Computed values

*BH₃ → *BH₂ + *H on Mo(110) predosed with boron to 23.2 atoms nm⁻², 1.12 nm² cell; rev-vdW-DF2; transition-state B–H bond length for the bond being broken: 1.61 Å; abs(ν_imag) at the TS, rigid slab: 325 cm^-1; Bader charge on the adsorbate in the transition state (net): -0.18 e; ZPE difference between transition state and initial state: -0.07 eV
*BHF → *BF + *H over Rh(211); rev-vdW-DF2 (remark: the saddle is mainly another motion than the bond's breaking); transition-state B–H bond length for the bond being broken: 1.23 Å; abs(ν_imag) at the TS, rigid slab: 166 cm^-1; Bader charge on the adsorbate in the transition state (net): 0.05 e; ZPE difference between transition state and initial state: -0.02 eV
*BH₂ → *BH + *H over Ru(10-15); rev-vdW-DF2; transition-state B–H bond length for the bond being broken: 1.86 Å; abs(ν_imag) at the TS, rigid slab: 578 cm^-1; Bader charge on the adsorbate in the transition state (net): -0.34 e; ZPE difference between transition state and initial state: -0.05 eV